## methylated amorphous SiO2 (a model of SiOCH), with 2.8 Si-CH3 and 1.4 OH per nm², carrying the product of O-H* + WF6 → O-WF5* + HF, H2 adsorbed, 1.45 nm² cell
rev-vdW-DF2//r²SCAN+rVV10 results
remark: not checked against measurements; one patch of a glass that a learned potential made; the slab may have a lower form
adsorption energy for molecular (undissociated) adsorption, negative if favorable: -0.10 eV

## non-crystalline Si3N4 with 4.3 surface NH2 and 4.3 surface NH per square nanometer, pyridine adsorbed, surface cell area 1.16 nm²
HSE06-D3(BJ)//r²SCAN+rVV10 results
remark: not checked against measurements; one patch of a glass that a learned potential made; the slab has a lower form
adsorption energy for molecular (undissociated) adsorption, negative if favorable: -0.72 eV

## Si(100)-(2×1):Cl with one Cl per dimer atom, PCl3 adsorbed, surface cell area 1.18 nm²
optB88-vdW//r²SCAN+rVV10 results
remark: not checked against measurements
adsorption energy for molecular (undissociated) adsorption, negative if favorable: -0.39 eV

## bare Ru(0001), tetrakis(ethylmethylamido)hafnium adsorbed on a full inhibitor layer of acetylacetone (enol) (bound by Hacac → C5H7O2* + ½ H2; 2.5 per nm²), 1.57 nm² cell
optB88-vdW//r²SCAN+rVV10 results
remark: not checked against measurements
adsorption energy for molecular (undissociated) adsorption, negative if favorable: -1.42 eV

## bare TiN(100), ethanol adsorbed, 1.16 nm² cell
optB88-vdW//r²SCAN+rVV10 results
remark: not checked against measurements
adsorption energy for molecular (undissociated) adsorption, negative if favorable: -0.86 eV

## amorphous HfO2 surface bearing 6.7 OH groups per nm², dimethylbis(methylcyclopentadienyl)hafnium adsorbed on a full inhibitor layer of aniline (bound by aniline + OH* → C6H6N* + H2O; 4.2 per nm²), less one molecule per cell,, surface cell area 1.19 nm²
r²SCAN+rVV10 results
remark: not checked against measurements; one patch of a glass that a learned potential made
adsorption energy for molecular (undissociated) adsorption, negative if favorable: -0.84 eV

## clean Mo(110), H2 adsorbed on a full inhibitor layer of ethanol (bound by EtOH → C2H5O* + ½ H2; 5.9 per nm²), surface cell area 1.54 nm²
RPBE//r²SCAN+rVV10 results
remark: r2SCAN+rVV10 missed its lab check on layers' densities and losses; the reference surface relaxed to a lower form
adsorption energy for molecular (undissociated) adsorption, negative if favorable: 0.03 eV

## clean Cu(111), bis(cyclopentadienyl)ruthenium adsorbed on a full inhibitor layer of acetylacetone (enol) (bound by Hacac → C5H7O2* + ½ H2; 2.7 per nm²), surface cell area 1.48 nm²
rev-vdW-DF2//r²SCAN+rVV10 results
remark: not checked against measurements; the inhibitors move aside, over an unknown barrier
adsorption energy for molecular (undissociated) adsorption, negative if favorable: -0.37 eV

## clean (001) surface of C54-TiSi2, trimethoxy(propyl)silane adsorbed, surface cell area 1.57 nm²
r²SCAN+rVV10 results
remark: not checked against measurements; a lower, reacted state exists; includes a rearrangement of the surface; the slab has a lower form
adsorption energy for molecular (undissociated) adsorption, negative if favorable: -2.22 eV

## amorphous MoO3 with 4.1 OH per nm² (a model of molybdenum's native oxide), MoCl5 adsorbed on a full inhibitor layer of ethanol (bound by EtOH + OH* → C2H5O* + H2O; 3.4 per nm²), 1.46 nm² cell
HSE06-D3(BJ)//r²SCAN+rVV10 results
remark: not checked against measurements; one patch of a glass that a learned potential made
adsorption energy for molecular (undissociated) adsorption, negative if favorable: -1.30 eV

## W(110), with half a layer of O in threefold hollows (2×1), (cyclopentadienyl)tris(dimethylamido)hafnium adsorbed, 1.13 nm² cell
RPBE//r²SCAN+rVV10 results
remark: not checked against measurements; crowded by its periodic images
adsorption energy for molecular (undissociated) adsorption, negative if favorable: 2.00 eV

## amorphous TiO2 surface bearing 4.1 OH groups per nm², H2 adsorbed on a full inhibitor layer of aniline (bound by aniline + OH* → C6H6N* + H2O; 2.7 per nm²), surface cell area 1.46 nm²
rev-vdW-DF2//r²SCAN+rVV10 results
remark: r2SCAN+rVV10 missed its lab check on layers' densities and losses; one patch of a glass that a learned potential made
adsorption energy for molecular (undissociated) adsorption, negative if favorable: -0.14 eV

## Cu2O(100) with 5.6 bridging OH/nm² (model of native copper oxide), (benzene)(1,3-cyclohexadiene)ruthenium adsorbed, surface cell area 1.43 nm²
r²SCAN+rVV10 results
remark: not checked against measurements
adsorption energy for molecular (undissociated) adsorption, negative if favorable: -0.99 eV

## amorphous Al2O3 surface bearing 7.2 OH groups per nm², MoCl5 adsorbed on a full inhibitor layer of HCOOH (bound by HCOOH + OH* → CHO2* + H2O; 4.5 per nm²), less one molecule per cell,, surface cell area 1.11 nm²
r²SCAN+rVV10 results
remark: not checked against measurements; one patch of a glass that a learned potential made; the slab has a lower form
adsorption energy for molecular (undissociated) adsorption, negative if favorable: -1.51 eV